| Crystal | Space group | System | Method | Remark | Result |
|---|---|---|---|---|---|
| beta-gallium oxide | - | Be_Ga-C_O associate, charge 0, spin 1/2, on the Ga site with 4 O at a mean 1.84 Å and the O site with 3 Ga at a mean 1.87 Å, about C1 symmetry, nucleus: Ga with 4 O at 1.81 to 2.01 Å, 2.83 Å from the atom with the most spin | DD-PBE0 on HSE06 geometries | this charge is never the stable one | quadrupole coupling eQVzz/h of ⁶⁹Ga 49.9 MHz; net spin on the atom (in its Voronoi cell) 0.013 electrons |
| wurtzite gallium nitride | - | Mn_Ga-Vac_Ga associate, charge -2, spin 3/2, about Cs symmetry, nucleus: Ga with 4 N at 1.85 to 1.98 Å, 3.17 Å from the atom with the most spin, mean of 2 alike | DD-PBE0 on HSE06 geometries | may be spin-contaminated | quadrupole coupling eQVzz/h of ⁶⁹Ga -31.6 MHz; net spin on the atom (in its Voronoi cell) 0.010 electrons |
| wurtzite AlN | P63mc | Ga on Al's site next to Ge on Al's site, charge 0, spin 1/2, about Cs symmetry, nucleus: Ga with 4 N at 1.93 to 1.98 Å, part of the defect, 3.21 Å from the atom with the most spin | DD-PBE0 on HSE06 geometries | this charge is never the stable one | quadrupole coupling eQVzz/h of ⁶⁹Ga 10.0 MHz; net spin on the atom (in its Voronoi cell) 0.001 electrons |
| monoclinic IGZO (InGaZnO₄) | P2/m | Li_Zn-Mg_Zn associate, Ga and Zn ordered in rows, charge +1, spin 1, about Cs symmetry, nucleus: Ga with 5 O at 1.87 to 2.12 Å, 1.92 Å from the atom with the most spin, mean of 2 alike | r2SCAN on HSE06 geometries | - | quadrupole coupling eQVzz/h of ⁶⁹Ga 10.1 MHz; net spin on the atom (in its Voronoi cell) -0.011 electrons |
| rutile GeO2 | P42/mnm | Ga on Ge's site next to Ga on Ge's site, charge 0, spin 1, about Cs symmetry, nucleus: Ga with 6 O at 1.87 to 2.08 Å, part of the defect, 2.04 Å from the atom with the most spin | PBEsol on HSE06 geometries | not a gapped ground state in this method | quadrupole coupling eQVzz/h of ⁶⁹Ga 14.7 MHz; net spin on the atom (in its Voronoi cell) -0.007 electrons |
| HfZrO4 | Pc | F on O's site next to Ga on Hf's site, polar orthorhombic phase, Hf and Zr in alternate (001) planes, charge -1, spin 1/2, on the O site with 2 Hf and 1 Zr at a mean 2.11 Å, about C1 symmetry, nucleus: Ga with 3 O at 1.97 to 2.00 Å, part of the defect and with the most spin | PBEsol on HSE06 geometries | this charge is never the stable one | quadrupole coupling eQVzz/h of ⁶⁹Ga 18.9 MHz; net spin on the atom (in its Voronoi cell) 0.439 electrons |
| 4H-silicon carbide | - | Ga_Si-Si_C associate, 4H polytype, charge 0, spin 1/2, on the hexagonal site of Si and the quasi-cubic site of C, about Cs symmetry, nucleus: Ga with 3 C at 1.95 to 1.96 Å and 1 Si at 2.29 Å, part of the defect, 2.29 Å from the atom with the most spin | HSE | - | quadrupole coupling eQVzz/h of ⁶⁹Ga 51.0 MHz; field-gradient asymmetry η 0.05; net spin on the atom (in its Voronoi cell) 0.159 electrons; net p spin on the atom (in its PAW sphere) 0.114 electrons; net d spin on the atom (in its PAW sphere) 0.020 electrons |
| theta-alumina | C2/m | Ga_Al-Vac_Al associate, charge -2, spin 1/2, on the Al site with 4 O at a mean 1.77 Å and the Al site with 4 O at a mean 1.77 Å, about C1 symmetry, nucleus: Ga with 4 O at 1.82 to 1.88 Å, part of the defect, 6.04 Å from the atom with the most spin | DD-PBE0 on HSE06 geometries | - | quadrupole coupling eQVzz/h of ⁶⁹Ga 20.8 MHz; net spin on the atom (in its Voronoi cell) 0.000 electrons |
| α-quartz silica | - | Ga_Si-P_Si associate, charge +1, spin 1/2, about C1 symmetry, nucleus: Ga with 4 O at 1.75 to 1.92 Å, part of the defect, 1.92 Å from the atom with the most spin | r2SCAN on HSE06 geometries | HSE06, which gave the structure, may spread the hole too far; the sign means little, as η is near 1 | quadrupole coupling eQVzz/h of ⁶⁹Ga -41.6 MHz |